Computed values

compound  case  theory  remark  bond dissociation energy at 0 K [eV]
the gas-phase dissociation Fe(C4H6)(CO) → Fe(CO) + 1,3-C4H6  ligand: butadiene  CCSD(T)//ωB97X-D3(BJ)  not checked against measurements; some of this molecule's thresholds have a large triples correction; a ground state's spin is unsure  2.62
gas-phase dissociation ScCp2Br → ScCp2 + Br  -  PBE0-D3(BJ)//ωB97X-D3(BJ)  not checked against measurements  4.33
the gas-phase dissociation Co(MeCp)(C4H6) → Co(C4H6) + MeCp  ligand: butadiene  ωB97M-V//ωB97X-D3(BJ)  not checked against measurements; the double hybrid and the other functionals disagree; a ground state's spin is unsure  3.84
gas-phase dissociation YCp2H → YCpH + Cp  -  ωB97M-V//ωB97X-D3(BJ)  not checked against measurements  4.70
gas-phase dissociation Mg(SiMe3)Cl → MgCl + SiMe3  -  ωB97M-V//ωB97X-D3(BJ)  not checked against measurements  2.53
gas-phase dissociation Ga(NH2)(NHtBu)2 → Ga(NHtBu)2 + NH2  -  ωB97M-V//ωB97X-D3(BJ)  not checked against measurements  3.79
gas-phase dissociation SbH2(OtBu) → SbH(OtBu) + H  -  B2GP-PLYP-D3(BJ)//ωB97X-D3(BJ)  not checked against measurements  2.61
gas-phase dissociation Te(OiPr)2 → Te(OiPr) + OiPr  -  PBE0-D3(BJ)//ωB97X-D3(BJ)  not checked against measurements  2.32
reaction CrF₅(g) → CrF₄(g) + F(g)  -  CCSD(T)//ωB97X-D3(BJ)  not checked against measurements; some of this molecule's thresholds have a large triples correction  1.35
gas-phase dissociation Si(OH)(OEt)2 → Si(OEt)2 + OH  -  CCSD(T)//ωB97X-D3(BJ)  not checked against measurements  3.35